r²SCAN+SOC gives the (10-10) surface of Sc3Pt4In in R-3m (4.0 Å film) (remark: doubtful: it includes the strain energy of another functional's geometry) a surface energy σ of 1.49 J m⁻².
mBEEF gives the NiRu2(001) surface in Cmcm, no. 63 (d_slab = 10.5 Å) (remark: doubtful: it includes the strain energy of another functional's geometry) a surface energy σ of 2.38 J m⁻².
GGA-PBEsol predicts that the AgMgF4(001) surface in P2_1/c, no. 14 (d_slab = 10.8 Å) has a surface energy σ of 0.50 J m⁻².
r²SCAN gives the (110) surface of TaNbCrRu in P4mm (4.4 Å film) a surface energy σ of 2.62 J m⁻².
r²SCAN gives the AlAu4Y5(101) surface in P4/mmm, no. 123 (d_slab = 13.9 Å) a surface energy σ of 1.38 J m⁻².
GGA-PBEsol gives the ordered Sr0.7Ca0.3(100) surface in P-1, no. 2 (d_slab = 11.1 Å) a surface energy σ of 0.47 J m⁻².
AM05 predicts that the Cu3Si2(10-11) surface in R-3m, no. 166 (d_slab = 9.3 Å) (remark: doubtful: it includes the strain energy of another functional's geometry) has a surface energy σ of 1.59 J m⁻².
GGA-PBEsol gives the Ga2Ge2O7(010) surface in C2/m, no. 12 (d_slab = 8.5 Å) a surface energy σ of 0.86 J m⁻².
DFT-LDA gives the CuNiV2(110) surface in P4/mmm, no. 123 (d_slab = 5.3 Å) (remark: doubtful: it includes the strain energy of another functional's geometry) a surface energy σ of 2.82 J m⁻².
DFT-LDA gives the ordered Zr0.5Ti0.5As(11-20) surface in P-3m1, no. 164 (d_slab = 9.2 Å) (remark: doubtful: it includes the strain energy of another functional's geometry) a surface energy σ of 1.75 J m⁻².
r²SCAN gives the CdLiRbS2(010) surface in C2/m, no. 12 (d_slab = 4.2 Å) a surface energy σ of 0.40 J m⁻².
r²SCAN gives the (100) surface of ZrNbNiSi2 in C2/m (8.7 Å film) a surface energy σ of 2.65 J m⁻².
HSE gives the Mn2TaB4(010) surface in Immm, no. 71 (d_slab = 7.8 Å) (remark: doubtful: it includes the strain energy of another functional's geometry) a surface energy σ of 3.41 J m⁻².
BEEF-vdW gives the Au2La3Si4(010) surface in C2/m, no. 12 (d_slab = 4.2 Å) (remark: doubtful: it includes the strain energy of another functional's geometry) a surface energy σ of 1.12 J m⁻².
r²SCAN+SOC predicts that the Ru5ZrSc4(110) surface in P4/mmm, no. 123 (d_slab = 9.0 Å) (remark: doubtful: it includes the strain energy of another functional's geometry) has a surface energy σ of 2.14 J m⁻².
GGA-PBEsol predicts that the SmSF(100) surface in P4/nmm, no. 129 (d_slab = 5.8 Å) has a surface energy σ of 0.74 J m⁻².
SOGGA predicts that the (110) surface of Cu2CdGeSe4 in Pmn21 (10.4 Å film) (remark: doubtful: it includes the strain energy of another functional's geometry) has a surface energy σ of 0.25 J m⁻².
r²SCAN gives the (110) surface of Sc2RuPd in P4/mmm (9.1 Å film) a surface energy σ of 1.85 J m⁻².
HISS gives the SnPb4SSe4(010) surface in C2/m, no. 12 (d_slab = 6.4 Å) (remark: doubtful: it includes the strain energy of another functional's geometry) a surface energy σ of 0.55 J m⁻².
r²SCAN gives the GaFeSc4(001) surface in C2/c, no. 15 (d_slab = 10.6 Å) a surface energy σ of 1.55 J m⁻².
rev-vdW-DF2 gives the LaK3Br6(11-20) surface in R-3, no. 148 (d_slab = 12.4 Å) (remark: doubtful: it includes the strain energy of another functional's geometry) a surface energy σ of 0.27 J m⁻².
HSEsol gives the (10-11) surface of MgZn2N2 in P-3m1 (10.2 Å film) (remark: doubtful: it includes the strain energy of another functional's geometry) a surface energy σ of 1.25 J m⁻².
PET-OMat-S (machine-learned potential) predicts that the Ni5Pd2Pt2(100) surface in C2/m, no. 12 (d_slab = 10.4 Å) has a surface energy σ of 1.98 J m⁻².
r²SCAN gives the CrB-type GaSc(100) surface (d_slab = 11.9 Å) a surface energy σ of 1.65 J m⁻².